Calculations on gaseous SiF3(OSiMe3) (name: trifluoro(trimethylsiloxy)silane) with G0W0@ωB97X-D3(BJ)//ωB97X-D3(BJ) yield an ionization energy of occupied level 13, counted from the highest, degenerate levels grouped of 16.8 eV, an ionization energy of occupied level 14, counted from the highest, degenerate levels grouped of 18.3 eV and an ionization energy of occupied level 15, counted from the highest, degenerate levels grouped of 18.6 eV.